Within PBE0-D3(BJ)//ωB97X-D3(BJ), the product complex for the gas-phase protonolysis reaction RhCl(CO)2 + HI → RhI(CO)2 + HCl (singlet state) (remark: not checked against measurements) is found to have an enthalpy relative to the separated reactants at 298 K of -106.9 kJ mol⁻¹.
the reactant complex (RC) for the abstraction RhCl3(g) + SiH3(g) → RhCl2(g) + SiH3Cl(g) (total electron spin 1/2) was studied in ωB97M-V//ωB97X-D3(BJ) (remark: not checked against measurements; a ground state's spin is unsure), where its enthalpy relative to the separated reactants at 298 K equals -267.9 kJ mol⁻¹.
Within PW6B95-D3(BJ)//ωB97X-D3(BJ), the reactant complex of the gas-phase oxidative addition PtCl2(CO) + Si2H6 → Pt(SiH3)2Cl2(CO) (singlet) (remark: not checked against measurements) is found to have an enthalpy relative to the separated reactants at 298 K of -133.5 kJ mol⁻¹.
Within PW6B95-D3(BJ)//ωB97X-D3(BJ), the reactant complex of the gas-phase abstraction Ru(CH2CHCHCH2)(PhEt) + Cl → Ru(cyclo[C(CH2CH2)CHCHCHCHCH])(CH2CHCHCH2) + HCl (doublet; PhEt: ethylbenzene) (remark: not checked against measurements) is found to have an enthalpy relative to the separated reactants at 298 K of -170.6 kJ mol⁻¹.
Within PBE0-D3(BJ)//ωB97X-D3(BJ), the reactant complex (RC) for the ligand-exchange reaction BBr3 + SiH3N(CH3)2 → BBr2N(CH3)2 + SiH3Br in the gas phase (singlet state) (remark: not checked against measurements) is found to have an enthalpy relative to the separated reactants at 298 K of -112.7 kJ mol⁻¹.
the reactant complex (RC) for the abstraction AlH(CH3)2(g) + NH2(g) → Al(CH3)2(g) + NH3(g) (total electron spin 1/2) was studied in PBE0-D3(BJ)//ωB97X-D3(BJ) (remark: not checked against measurements), where its enthalpy relative to the separated reactants at 298 K equals -139.1 kJ mol⁻¹.
the reactant complex of the gas-phase ligand exchange Cu(P(CH3)3)(acac) + AlH3 → CuH(P(CH3)3) + AlH2(acac) (singlet; acac: acetylacetonate) was studied in PW6B95-D3(BJ)//ωB97X-D3(BJ) (remark: not checked against measurements), where its enthalpy relative to the separated reactants at 298 K equals -152.6 kJ mol⁻¹.
the precursor complex for the gas-phase WOCl4 + SiF2 → WO(SiClF2)Cl3 insertion (singlet state) was studied in r2SCAN-D4//ωB97X-D3(BJ) (remark: not checked against measurements), where its enthalpy relative to the separated reactants at 298 K equals -34.6 kJ mol⁻¹.
Within ωB97M-V//ωB97X-D3(BJ), the exit-channel complex of the gas-phase WCl6 + Al(C2H5)3 → W(C2H5)Cl5 + Al(C2H5)2Cl ligand exchange (singlet state) (remark: not checked against measurements) is found to have an enthalpy relative to the separated reactants at 298 K of -148.5 kJ mol⁻¹.
Within r2SCAN-D4//ωB97X-D3(BJ), an intermediate of the gas-phase ligand exchange MoOCl3 + AlI3 → MoOCl2I + AlClI2 (doublet, with both the old and the new bonds) (remark: not checked against measurements) is found to have an enthalpy relative to the separated reactants at 298 K of -105.2 kJ mol⁻¹.
an intermediate in the gas-phase exchange of ligands between HfCl4 and BH3 to give HfHCl3 and BH2Cl (spin multiplicity 1, containing both the breaking and the forming bonds) was studied in PW6B95-D3(BJ)//ωB97X-D3(BJ) (remark: not checked against measurements), where its enthalpy relative to the separated reactants at 298 K equals -83.0 kJ mol⁻¹.
the reactant complex of the gas-phase ligand exchange Ir(acac)(CO)2 + Al(CH3)3 → Ir(CH3)(CO)2 + Al(acac)(CH3)2 (singlet; acac: acetylacetonate) was studied in PW6B95-D3(BJ)//ωB97X-D3(BJ) (remark: not checked against measurements), where its enthalpy relative to the separated reactants at 298 K equals -51.7 kJ mol⁻¹.